Q: What does r2SCAN+rVV10 give for the reaction SiH3Cl → SiH3* + Cl* on buckled-dimer p(2×2) phase of the clean (100) face of germanium (1.28 nm² cell)?
A: The interatomic distance across the newly formed Si–Ge bond in the relaxed product is 2.38 angstrom and the interatomic distance across the newly formed Cl–Ge bond in the relaxed product is 2.21 angstrom.